Simulation summary

According to G0W0 with the Bethe-Salpeter equation (from r2SCAN), tetragonal lanthanum(III) phosphate (LaPO4) (space group No. 141) has a theoretical G0W0+BSE optical gap of 7.76 eV, an energy of the lowest-lying direct excitonic state at the G₀W₀+BSE level of 7.76 eV and a theoretical exciton binding energy included in the optical gap of 0.78 eV. As measured, LaPO4 (P21/c) has a band gap of 8.7 eV.
According to G0W0 with the Bethe-Salpeter equation (from r2SCAN), tetragonal LiSiBO4 (space group No. 82) (remark: estimated for the indirect exciton, with the direct one at 9.60 eV) has a theoretical G0W0+BSE optical gap of 9.05 eV.
According to G0W0 with the Bethe-Salpeter equation (from r2SCAN), tetragonal barium diamide (Ba(NH2)2) (space group No. 107) (remark: estimated for the indirect exciton, with the direct one at 4.50 eV) has a theoretical G0W0+BSE optical gap of 3.80 eV.
According to G0W0 with the Bethe-Salpeter equation (from r2SCAN), α-NaOH (space group Cmcm) has a theoretical G0W0+BSE optical gap of 5.60 eV, an energy of the lowest-lying direct excitonic state at the G₀W₀+BSE level of 5.60 eV and a theoretical exciton binding energy included in the optical gap of 1.26 eV.